Simulation summary

Ti-substituted wurtzite Al<sub>0.67</sub>Sc<sub>0.33</sub>N (cation-site fraction 6.25%) with compensating cation vacancies (cation-site fraction 2.08%), stress-free, one quasi-random Al28Sc16Ti3N48 cell, single domain
functional: DFT (PBEsol)
remark: not checked against measurements
e33: 3.50 C/m2
e31: -0.82 C/m2
e15: -0.14 C/m2
clamped-film piezoelectric coefficient e<sub>31</sub>,f: -4.12 C/m2

bare Mo(110) vs. amorphous Si<sub>3</sub>N<sub>4</sub>, NH<sub>2</sub> and NH densities 4.3 and 4.3 nm⁻², initial uptake of bis(ethylbenzene)molybdenum after the inhibitor ethanol (100 Pa; a full layer wherever it stays), precursor at 10 Pa
functional: transition-state theory on rev-vdW-DF2//r2SCAN+rVV10 (no better than guessing on published processes)
remark: this method missed its lab check on sticking probabilities; first steps on ideal surfaces, not a film's selectivity; one patch of a glass that a learned potential made; the slab has a lower form; this approach missed its lab check on selectivity; uptake on Mo(110) is rough; uptake on Si3N4 is rough
decadic logarithm of the uptake rate ratio r(Mo(110))/r(Si<sub>3</sub>N<sub>4</sub>) at 150 °C: 5.3
decadic logarithm of the uptake rate ratio r(Mo(110))/r(Si<sub>3</sub>N<sub>4</sub>) at 250 °C: 4.4
decadic logarithm of the uptake rate ratio r(Mo(110))/r(Si<sub>3</sub>N<sub>4</sub>) at 350 °C: 3.9

aqueous cleavage of the Sn-O bond of Sn(OH)3-OSi(OH)3 (a cluster model of a silicate of Sn) by water, 3 further explicit waters, in pure water, hydrolysis
functional: r2SCAN-D4/SMD//B3LYP-D4
remark: this method missed its lab check; the change with temperature is unreliable; rough, as its top isn't a saddle; the metal has fewer neighbors than in many solids, so may react far more easily than its film; the metal may hold too few waters; ωB97M-V's barriers on metals are below measured ones; forms with a further bridge, which can be much lower, were left out
common logarithm of the transition-state theory (TST) rate per bond per second in pure water at 80 °C: 6.3
common logarithm of the transition-state theory (TST) rate per bond per second in pure water at 160 °C: 7.3

NO on Ni/Si-terminated NiSi(111)
functional: optB88-vdW//rev-vdW-DF2
remark: the same calculation in rev-vdW-DF2 missed its lab check on binding energies
ΔG of adsorption at 200 °C and a pressure of 10 Pa, harmonic adsorbate model: -1.56 eV
ΔG of adsorption at 300 °C and a pressure of 10 Pa, harmonic adsorbate model: -1.29 eV
ΔG of adsorption at 400 °C and a pressure of 10 Pa, harmonic adsorbate model: -1.03 eV

gas-phase dissociation HfF2(NMe2) → HfF(NMe2) + F
functional: PBE0-D3(BJ)//ωB97X-D3(BJ)
remark: not checked against measurements
BDE at 0 K: 6.79 eV

(10-10) surface of wurtzite ZnO with 1.5 HCl per nm² adsorbed on the bare surface, 1.34 nm² cell
functional: r2SCAN+rVV10
mean Bader charge before modification of surface O bonded to 1 H of the added atoms: -1.24 e
mean QTAIM (Bader) atomic charge of surface O in the modified surface, 1 added H attached: -1.27 e
mean O–Zn back-bond length before modification, for back bonds that stay intact, surface O bonded to 1 of the added H: 1.885 Å
average backbond length to Zn after the modification for surface O bound to 1 of the added H (intact backbonds only): 2.009 Å

amorphous In-Ga-Zn oxide (In:Ga:Zn = 3:1:1), O atom (bonded to 2 In, 1 Ga and 1 Zn; 3.43 Å from the defect) at an O vacancy (charge 0; the missing O was bonded to 2 In and 1 Zn; nearest metals In at 2.0 Å, Zn at 2.1 Å, In at 2.6 Å, In at 2.7 Å and Ga at 3.4 Å)
functional: r2SCAN meta-GGA
remark: not checked against measurements; a learned potential made the glass; it may ionize in a larger cell; with the core hole its sign may differ
initial-state O 1s core-level binding energy shift relative to the O average in the defect-free film: 0.56 eV
initial-state oxygen 1s core-electron binding energy minus that of the same atom without the defect: 0.12 eV

unmodified platinum (111), ordered monolayer of the thiol C6H6S (R-SH → RS* + ½ H2, R = phenyl), 4.28 molecules per nm², 2 per cell
functional: rev-vdW-DF2
remark: this kind of calculation missed its lab check; such tilts were far too large
mean polar angle of the tail axes w.r.t. the surface normal: 32.5 degrees

fluorinated α-phase Al<sub>2</sub>O<sub>3</sub>(0001) with 15.3 F per square nanometre, reaction Al* + en(g) → Al(en)* (en = ethylenediamine) at a top Al atom (originally bonded to 3 O and 3 F), 1.37 nm² cell
functional: rev-vdW-DF2//r2SCAN+rVV10
remark: not checked against measurements
reaction energy of the ligand's uptake: -0.64 eV

a-In–Ga–Zn–O with cation ratio In:Ga:Zn = 1:4:1, O atom (neighbours Ga at 1.88 Å (which has 5 O), Ga at 1.89 Å (5 O), Ga at 2.02 Å (5 O); H at 2.18 Å; 2.18 Å from the defect) at interstitial H (charge 0; as H on metal; nearest metals Zn at 2.0 Å, Ga at 2.1 Å, Ga at 2.6 Å, Ga at 2.9 Å and Ga at 3.2 Å)
functional: LAK on r2SCAN geometries
remark: a learned potential made the glass; this form is never the stable one in HSE06
contact hyperfine parameter for O-17: -55.0 MHz
smallest-magnitude principal value of the ¹⁷O hyperfine tensor: -31.0 MHz
principal ¹⁷O hyperfine coupling constant of intermediate magnitude: -32.0 MHz
largest-magnitude principal value of the ¹⁷O hyperfine tensor: -101 MHz

adlayer of NiCp on Al/Ni-terminated NiAl(110), 0.94 nm² cell
functional: r2SCAN+rVV10//rev-vdW-DF2
remark: not checked against measurements
ΔE<sub>f</sub> per adsorbate at 1.1 nm^-2 vs. Ni(s), CH<sub>4</sub>(g), H<sub>2</sub>(g), mean: 5.62 eV
ΔE<sub>f</sub> per adsorbate at 2.1 nm^-2 vs. Ni(s), CH<sub>4</sub>(g), H<sub>2</sub>(g), mean: 5.69 eV
ΔE<sub>f</sub> per adsorbate at 3.2 nm^-2 vs. Ni(s), CH<sub>4</sub>(g), H<sub>2</sub>(g), mean: 5.90 eV
ΔE<sub>f</sub> per adsorbate at 4.3 nm^-2 vs. Ni(s), CH<sub>4</sub>(g), H<sub>2</sub>(g), mean: 6.12 eV

TiN(111) + 1 ML O (next-layer N sites) + 1/3 ML H (on O), reaction O-H* + AlMe2(OiPr) → O-AlMe(OiPr)* + CH4 (AlMe2(OiPr) = isopropoxodimethylaluminium), 0.93 nm² cell
functional: rev-vdW-DF2//r2SCAN+rVV10
remark: not checked against measurements
reaction energy from the separated reactants to the separated products: -2.78 eV